Calculated properties

Sn₃PdSr₂ in Cm by r²SCAN -> electronic density of states near the Fermi level (within about 0.2 eV) 0.309 states/eV per atom, polarization-averaged intraband plasma energy 2.648 eV, orientation-averaged ρλ product 38.77 10⁻¹⁶ Ω m²
Ag₄Mg₂La in I4/mmm by GGA-PBEsol -> cell volume per atom 20 Å^3/atom
CsNaCrCl6 in P312, on the lattice of CsNaMoCl6 by LDA+U -> electronic density of states near the Fermi level (within about 0.2 eV) 1.551 states/eV per atom, electron spin polarization in an energy window around E_F 63.63 %, highest spin moment of any atom 2.611 μB
ordered Ti₂Ga₀.₅Al₀.₅N in P6̄m2 by GGA-PBEsol -> electronic density of states near the Fermi level (within about 0.2 eV) 0.432 states/eV per atom, Hill-averaged shear modulus G_H 122.8 GPa, modulus of elasticity (Hill average) 296.7 GPa, stiffness matrix element C11 328.4 GPa, stiffness matrix element C12 81.13 GPa, stiffness matrix element C13 99.54 GPa
ZnSnF₆ (zinc hexafluorostannate) in P312 by G0W0+BSE -> E_B of the lowest-lying direct exciton 1.240 eV, 589 nm refractive index with excitonic contributions included 1.532
Ga3AlPBi3 in Pmm2 by WC (remark: doubtful: it includes the strain energy of another functional's geometry) -> ΔH_f 0.0 eV atom⁻¹
PbHg4Te5 in Imm2 by HSE -> cell volume per atom 38 Å^3/atom
Ga₂In₂N₃As in Pmm2, (010) biaxial strain, ε_∥ = +3.6%, ε_⊥ = 0 by GGA-PBEsol -> electronic density of states near the Fermi level (within about 0.2 eV) 0.138 states/eV per atom, elastic strain energy 32.45 meV atom⁻¹, average in-plane normal stress (+ tensile, − compressive) 8.413 GPa
ordered Cs₀.₅Rb₀.₅H₂N in Pm by r²SCAN -> bulk modulus B 14 GPa
NiIrScY in F4̄3m by GGA-PBEsol -> bulk resistivity at room temperature 9 μΩ cm
Na2HgSiS3Se in Cm by HSE -> mean distance between the sodium site and the 4 closest atoms 2.851 angstrom
Ga₂PtRu in P4/mmm by DFT-LDA -> electronic density of states near the Fermi level (within about 0.2 eV) 0.289 states/eV per atom, average band velocity magnitude at E_F 5.583 10⁵ m/s